Simulation summary

crystal  system  theory  remark  energy relative to the polar orthorhombic Pca2_1 film [meV per formula unit]
monoclinic ZrO₂, space group P21/c, doped with calcium (3.12% of cation sites) and containing 1.56% compensating oxygen vacancies  clamped to the polar phase's (001) plane at +1% biaxial strain, in its own lowest orientation, one quasi-random Zr31CaO63 cell  r2SCAN+rVV10  not checked against measurements  -28.8
polar orthorhombic (Pca21) HfO₂ with Ba on 3.12% of the cation sites and compensating vacancies on 1.56% of the O sites  clamped to the polar phase's (001) plane at -1% biaxial strain, in its own lowest orientation, one quasi-random Hf31BaO63 cell  HSE06 on r2SCAN+rVV10 geometries  not checked against measurements  0.0